Compound	System	Functional	Remark	r(Sr_attacked–O_leaving) [Å]	Sr–H distance (attacked atom to the molecule's attacking atom) [Å]	H–H separation between the attacking and transferring atoms of the molecule [Å]	Leaving O–transferred H separation [Å]
a-SrTiO$_{3}$	reaction Sr-O + H2 → Sr-H + H-O of one molecule with one Sr-O bond, at one 2.47 Å bond picked for a low product, with the attacked Sr bonded to 8 O, and the leaving O to 1 Ti and 2 Sr at angles of 102° and 117° to the bond, in the product	r2SCAN+rVV10	a learned potential made the glass; other bonds change too; reducing the cations instead may be far more favourable; the attacked bond doesn't fully break	2.61	2.36	4.15	0.98